band alignment in G0W0 (on r2SCAN's bands) run on CdZn4Te4Se (Imm2), (010) surface finished: IP (G0W0) = 6.25 eV, one-shot GW electron affinity at the most stable facet = 4.00 eV
band alignment in G0W0 (on r2SCAN's bands) run on tsumgallite (gallium oxyhydroxide), (100) slab finished: IP (G0W0) = 9.43 eV, one-shot GW electron affinity at the most stable facet = 2.98 eV
band alignment in G0W0 (on r2SCAN's bands) run on CdHgMg2Se4 (I-4, tetragonal), (110) slab finished: IP (G0W0) = 7.14 eV, one-shot GW electron affinity at the most stable facet = 4.64 eV
band alignment in G0W0 (on r2SCAN's bands) run on MgSe4Zn3 (I-42m, tetragonal), (110) slab, atoms: as cut (remark: from the mean of two faces 0.5 eV apart) finished: IP (G0W0) = 6.45 eV, E_vac − E_CBM (G_0W_0) = 3.25 eV